Within HSE06 hybrid DFT, an O vacancy with added F near the interface of SiO2 on the polar faces of 4H-SiC (0.9 Å into the amorphous SiO2 from interface 1, the Si face, (0001), of 4H-SiC against SiO2) (remark: one site in one model) is found to have a net magnetic moment (spin only) in charge state 0 of 1 μ_B, a shortest bond length of the F atom, to Si, charge state 0 of 1.597 angstrom, an IAO-based partial atomic charge on F at total charge 0 of -0.52 e and a Hirshfeld spin population of the most spin-polarized atom, Si, charge state 0 of 0.28 μ_B.